Compound; System; Functional; Remark; Result
gallium dangling bond back-bonded to three nitrogen atoms near the interface of SiO2 with the (1-100) surface of GaN; 0.7 Å into the GaN from interface 2, total charge 0, reaction: Ga• + H2O → Ga-OH + H; LC-ωPBE; "one path at one site in one model; a doubtful saddle; no saddle lies above both ends; not checked against measurements"; energy of the transition state with respect to the neutral dangling bond plus free H2O 1.45 eV
Ge dangling bond back-bonded to three Si atoms near the SiO2/relaxed Si0.75Ge0.25(001) interface; 0.5 Å into the Si0.75Ge0.25 from interface 2, total charge 0, reaction: Ge• + H2O → Ge-OH + H; DFT (r2SCAN); "one path at one site in one model; the released atom ends up bonded, not free; not checked against measurements"; "energy of the transition state with respect to the neutral dangling bond plus free H2O 0.89 eV; final-state energy on the reaction path, measured from the unreacted neutral dangling bond and isolated H2O 0.22 eV"